We ran LDA on the magnesium hafnium titanium nitride Mg3HfTi2N6 (C2/m, No. 12) (remark: doubtful) and found that its effective mass of electrons is 0.40 m₀.
When a Rh substitutional on Co (Rh_{Co}) in intermetallic MgIrCoAl (F-43m, No. 216) (1 out of 8) is calculated with HSE06, the electronic DOS in a window of about ±0.4 eV centered on the Fermi energy is 0.248 states/eV per atom.
When intermetallic BaMgAgGa (R3m, No. 160) is calculated with LDA, the theoretical band gap is 0.00 eV.
We ran PBEsol on AgCo4MnTe7Se (R3m, No. 160) and found that its net spin moment is 0.28 μ_B/atom.
When neutral Co on the Ti site (Co_{Ti}) (12-fold site) in intermetallic Ti2NbCo3 (Imma, No. 74) (24-site supercell, all Δμ = 0 relative to the elemental phases) is calculated with r2SCAN, the formation enthalpy is 0.13 eV.
When the (11-20) surface of YScAsTe (R3m, No. 160) (film thickness 6.0 Å) is calculated with HSE06, the electronic DOS in a window of about ±0.2 eV centered on the Fermi energy is 0.468 states/eV per atom.
When Ca2MgHg3O6 (C2/m) is calculated with TASK, the effective mass of electrons is 0.64 m₀.
When the (10-11) surface of lead manganese chloride PbMn2Cl6 (P-31m, No. 162) (film thickness 12.4 Å) is calculated with HSE06, the electron affinity χ is 3.32 eV.
We ran HSE06 on the (11-20) surface of silver aluminum sulfide AgAlS2 (R-3m, No. 166) (film thickness 12.3 Å) and found that its ionization potential (IP) is 6.47 eV.
When the strontium chromium manganese fluoride SrCrMn2F8 (Cmmm, No. 65) is calculated with r2SCAN (remark: not the ground state), the net spin moment is 1.17 μ_B/atom.
When the (1 0 0) surface of ordered In0.75Al0.25Sb (C2/m, No. 12) (film thickness 7.0 Å) is calculated with r2SCAN (remark: doubtful), the E_vac − E_F is 4.16 eV.
We ran HSE06 on a (010) film of intermetallic La5RuSn2 (film thickness ~12 Å, plane indexed on the ordered lattice) and found that its theoretical band gap is 0.00 eV.
When Pd4Ni2Pt3 (Fmm2) is calculated with r2SCAN (remark: doubtful), the energy of mixing ΔE_mix (reference states: Pd4Ni5 and Pd4Pt5, both in space group I4/mmm) is -37.59 meV atom⁻¹.
When an Au substitutional on Si (Au_{Si}) in D03 Mn3Si (1 out of 8) is calculated with PBEsol (remark: doubtful), the electronic DOS in a window of about ±0.4 eV centered on the Fermi energy is 0.990 states/eV per atom, the spin polarisation near the Fermi level is 66.13 %, the net magnetic moment of the simulation cell (spin only) is 5.887 Bohr magnetons and the highest spin magnetic moment among all atomic sites is 2.346 Bohr magnetons.
We ran r2SCAN+rVV10 on Nb4Se7S (P3m1) and found that its electronic DOS in a window of about ±0.4 eV centered on the Fermi energy is 0.536 states/eV per atom and its energy of mixing ΔE_mix (reference states: NbSe2 and NbS2, both in space group P-3m1) is 0.487 meV atom⁻¹.
We ran OFR2 on Cu2SiSe3 (Cc, No. 9) (remark: doubtful: it includes the strain energy of another functional's geometry) and found that its formation enthalpy is -0.29 eV per atom.